Compound; Symmetry; Case; Method; Remark; Formation enthalpy [eV]
As2NbTa; Imm2; neutral vacant As site (Va_As) (next to 2 Nb and 4 Ta), biaxially strained by -2.4% in the (001) plane (tetragonal {001}), cell of 36 atoms, relative to the elemental phases; MACE-MPA-0 (machine-learned potential); -; 3.19
CaSSeY; R3m; neutral Y self-interstitial (Y_i), 28-atom simulation cell, with respect to the elemental phases; r2SCAN meta-GGA; -; 5.53
BIr2NiSc; P4/mmm; neutral antisite Ni on the Sc sublattice (Ni_Sc), 30-atom simulation cell, with respect to the elemental phases; r2SCAN meta-GGA; doubtful; 4.45
Ta3W; P4/mmm; neutral vacant Ta site (Va_Ta) (next to 8 Ta), 32-atom cell, W-rich growth conditions; MACE-MPA-0 (machine-learned potential); -; 2.80
Nb2O6SrTa2; P4/mmm; neutral vacant O site (Va_O) (3-fold site), 33-atom simulation cell, with respect to the elemental phases; SevenNet-0 (machine-learned potential); -; 5.89
GePt4Si3Ti4; I-42m; neutral Cu in an interstitial position (Cu_i), 24-atom simulation cell, with respect to the elemental phases; HSE06 hybrid DFT; -; 1.72
Pt4Sb4Zr3; I-42m; neutral antisite Sb on the Zr sublattice (Sb_Zr) (site 1 of 2), 33-atom simulation cell, with respect to the elemental phases; rev-vdW-DF2; doubtful: it includes the strain energy of another functional's geometry; 3.30
GaO6ScZn3; R3m; neutral vacant O site (Va_O) (site 3 of 6), 33-atom simulation cell, with respect to the elemental phases; r2SCAN meta-GGA; -; 4.60
La2Y2O; P4/mmm; neutral Y interstitial, 30-atom cell, from the pure elements; r2SCAN+rVV10; -; 3.76
Ga2La3Rh4; C2/m; neutral vacant Rh site (Va_Rh) (next to 3 Ga, 4 La and 3 Rh), 27-atom simulation cell, with respect to the elemental phases; r2SCAN meta-GGA; -; 1.27
Si8Ta2TiV; C2; neutral vacant Si site (Va_Si) (next to 2 Si, 2 Ti and 2 V), 36-atom simulation cell, with respect to the elemental phases; HSE06 hybrid DFT; doubtful: it includes the strain energy of another functional's geometry; -1.00
MoNi4Ru3; Cm; neutral B in an interstitial position (B_i), 24-atom simulation cell, with respect to the elemental phases; HSE06 hybrid DFT; doubtful: it includes the strain energy of another functional's geometry; 0.22